| formula | space group | system | theory | remark | result |
|---|---|---|---|---|---|
| hexagonal-diamond germanium | P6_3/mmc | (11-20) plane strained biaxially by +4.5%, remaining dimensions unchanged | PET-OMAD-S (machine-learned potential) | - | elastic strain energy 39.27 meV atom⁻¹; ⟨σ_∥⟩ (tension positive) 5.592 GPa |
| Ge2Te3 | P-31m | uniaxial strain ε = +1.5% along [0001] | r2SCAN+rVV10 | - | average Poisson strain -0.200 % |
| WCo2Pt | I4/mmm | pressurized to 5 GPa | DFT-PBEsol | - | density of states N(E) averaged over approximately E_F ± 0.4 eV 1.061 states/eV per atom; largest single-site spin moment (m_max) 0.617 Bohr magnetons |
| MnAg4Sn | R3m | - | PBEsol+DMFT | - | largest lasting magnetic moment of any d shell in the paramagnetic regime 4.001 Bohr magnetons; max. instantaneous d moment 4.055 Bohr magnetons |
| Ta3Ir2 | P4/mmm | - | DFT-r2SCAN | - | density of states N(E) averaged over approximately E_F ± 0.2 eV 0.804 states/eV per atom |
| Au3AlSbBi | P2_1/m | - | DFT-r2SCAN | doubtful: it includes the strain energy of another functional's geometry | formation energy from the elements -0.1 eV per atom |
| Ca6SiGeO2 | P4/mmm | - | DFT-r2SCAN | - | volume per atom 21 Å3/atom |
| TaMo6 | I4/mmm | - | DFT-r2SCAN | - | volume per atom 16 Å3/atom |